Computed values

Q: What does r2SCAN+rVV10 give for a free-standing (100) slab of polar orthorhombic (Pca21) ZrO2 with 6 cation layers (clean 1×2 slab, polar direction c, 1 V_O and 2 substitutional In on Zr sites per 51 Å² cell, dopants in cation layer 1 (surface)) (remark: not checked against measurements; the doped film is only metastable)?
A: The mean change on doping in the bond vectors of cation layer 1, counted from the face near the dopants is 0.51 Å, the mean change on doping in the bond vectors of cation layer 2, counted from the face near the dopants is 0.15 Å, the mean change on doping in the bond vectors of cation layer 3, counted from the face near the dopants is 0.04 Å, the mean change on doping in the bond vectors of cation layer 4, counted from the face near the dopants is 0.01 Å, the mean change on doping in the bond vectors of cation layer 5, counted from the face near the dopants is 0.01 Å and the mean change on doping in the bond vectors of cation layer 6, counted from the face near the dopants is 0.01 Å.